Simulation summary

Calculations on the strontium titanium vanadium oxide Sr3TiV2O9 (C2) with r2SCAN+U yield an energy above the ground-state hull of 1 meV/atom and a crystal density of 5.28 g/cc.
Calculations on the Sc-Au-Zn compound Sc3Au9Zn2 (Immm) with DFT (r2SCAN) yield a N(E_F) of 0.46 per eV per atom.
Calculations on the lanthanum rhodium silicide La3Rh4Si2 (C2/m) with DFT (r2SCAN) yield a plasma frequency of 2.94 eV, a root-mean-square Fermi velocity of 3.82 ×10⁵ m/s, a ρ_0λ product of 22.8 ×10⁻¹⁶ Ω m², a lowest plasma frequency ω_p of 1.96 eV, a largest principal plasma frequency of 3.38 eV and a ρλ product along the best axis of 17.6 ×10⁻¹⁶ Ω m².
With r2SCAN+U, we obtain for the cesium rubidium manganese fluoride Cs2RbMnF6 (I4/m) a saturation magnetization of 0.24 T.
With DFT (r2SCAN), we obtain for the barium yttrium uranium oxide Ba3Y2UO9 (P-3m1) a closest U–O contact distance of 2.08 Å, a closest Y–O contact distance of 2.18 Å and a closest Ba–O contact distance of 2.90 Å.
Calculations on MgCu2-type ThRu2 with DFT (r2SCAN) yield a net spin moment of 0.0 μB per atom.
With DFT (r2SCAN), we obtain for the La-Ag-Al compound La4AgAl (P2_1/m) a free-carrier plasma energy without interband screening of 2.38 eV, a minimum unscreened plasma energy over polarizations of 2.18 eV, an energy of the lowest-lying plasmon of 11.18 eV, a −ε′/ε″ (633 nm) of 0.45, a solar-weighted absorptance of an optically thick sample of 36 % and a visible light transmittance of a 10 nm film of 24 %.
Calculations on the La-Co-Sn compound LaCo2Sn2 (C2/m) with DFT (r2SCAN) yield a N(E_F) of 0.52 per eV per atom.
With DFT (r2SCAN), we obtain for the Cu-Ga-Al compound CuGa2Al (P2_1/m) a Cu 3d orbital occupancy per atom of 9.7, a barycentre of the filled part of the Cu 3d band referenced to the Fermi energy of -4.15 eV, a Ga 4s orbital occupancy per atom of 1.1, a barycentre of the filled part of the Ga 4s band referenced to the Fermi energy of -6.63 eV, a Ga 4p orbital occupancy per atom of 2.3 and a barycentre of the filled part of the Ga 4p band referenced to the Fermi energy of -4.30 eV.
With r2SCAN+rVV10, we obtain for the cesium nickel arsenide Cs4NiAs2 (R-3m) an average volume per atom of 43 Å³/atom.
With DFT (r2SCAN), we obtain for the scandium tungsten ruthenium silicide Sc2WRu5Si2 (P4/mbm) an EFG asymmetry parameter η at the Si site of 0.30.
Calculations on DyFe2Ge2 (I4/mmm) with DFT (r2SCAN) yield a 450 nm reflectance of 42 %, a 550 nm reflectance of 46 %, a 633 nm reflectance of 51 % and a 650 nm reflectance of 52 %.
Calculations on C7H18N2O6 (P2_1) with r2SCAN+rVV10 yield a rigidity modulus of 5.2 GPa, an elastic modulus (E) of 14.3 GPa, a Poisson ratio of 0.38, a crystal density of 1.39 g/cc, a modulus of hydrostatic compression of 18.2 GPa and an A_U of 2.8.
With DFT (r2SCAN), we obtain for Y2Cu(SO4)2(TeO3)2 (P-1) a second-order elastic constant C44 of 36.3 GPa, a second-order elastic constant C55 of 49.2 GPa, a second-order elastic constant C66 of 31.2 GPa, a second-order elastic constant C14 of 7.5 GPa, a second-order elastic constant C15 of 0.6 GPa and a second-order elastic constant C16 of 11.2 GPa.
With DFT (r2SCAN), we obtain for K2Cu2MgSe4 (C2/m) a L* of 41, a CIELAB a* of -7, a b* of -3 and a C* of 8.
With r2SCAN + SOC, we obtain for Ba2MnSbO6 (I4/mmm) a magnetocrystalline anisotropy energy per unit volume of 0.76 MJ/m³, a magnetocrystalline energy of 0.64 meV per magnetic atom, an anisotropy field of 5.5 T, a hardness parameter κ of 2.82, a BH_max limit of 24 kJ/m³ and a μ₀M_spin of 0.35 T.
With DFT (r2SCAN), we obtain for the Ba-Ir-Pd compound Ba6IrPd2 (Pnnm) a net spin moment of 0.1 μB per atom.
With DFT (r2SCAN), we obtain for the rubidium platinum oxide Rb3Pt2O4 (Cmcm) a spin-orbit-corrected cohesive energy E_coh of 3.84 eV/atom.
Calculations on the magnesium tungsten oxide Mg3WO6 (Pa-3) with DFT (r2SCAN) yield an average Bader charge of Mg of 1.76 e, an average Bader charge of W of 3.17 e and an average Bader charge of O of -1.41 e.
With DFT (r2SCAN), we obtain for the Th-Pd-Al compound ThPdAl (P-62m) a ΔH_f of -0.8 eV/atom.
With DFT (r2SCAN), we obtain for CsPr(SeO4)2 (P-3) a closest Se–O contact distance of 1.62 Å, a closest Pr–O contact distance of 2.38 Å and a closest Cs–O contact distance of 3.33 Å.
With r2SCAN+U shifted to the HSE06 gap, we obtain for Cs2UI4Br2 (P-1) a zero-frequency electronic refractive index of 1.88, a high-frequency dielectric constant of 3.52, a real refractive index (589 nm) of 1.94, a long-wavelength birefringence of 0.053, a Δn at 589 nm of 0.075 and a photon energy hν at the 1 per micron onset of direct absorption of 2.87 eV.
With r2SCAN+rVV10 shifted to the HSE06 gap, we obtain for Tl2SI6 (Fm-3m) a direct contribution to the absorption coefficient at 589 nm of 28 per μm and an ideal solar cell efficiency for a 0.5 μm thick absorber with direct absorption only of 17.5 %.
Calculations on SrWON2 (Pca2_1) with r2SCAN shifted to the HSE06 gap yield a computed onset energy in excess of the band gap E_g of 0.30 eV, a photon energy hν at the 10 per micron onset of direct absorption of 2.42 eV, a direct contribution to the absorption coefficient at 589 nm of 0.32 per μm and an ideal solar cell efficiency for a 0.5 μm thick absorber with direct absorption only of 16.3 %.